Calculated properties

r2SCAN gives CoPd3Si8 (Pm-3m, #221) (remark: without LO-TO splitting) a highest-frequency Γ mode without LO–TO splitting of 397 cm-1.